Calculated properties

tetragonal EuPtGe3 [I4mm], on the lattice of EuCoGe3; GGA-PBEsol; largest local magnetic moment (spin contribution): 6.489 Bohr magnetons
TiPd2Ag4 [C2/m], -0.5% uniaxial strain along [010]; EAM (force field) (remark: doubtful: it relaxed to a cell whose proportions differ from the given one's by over 8%); E_strain: 0.061 meV per atom; stress along the uniaxial loading direction (positive for tension): -0.234 GPa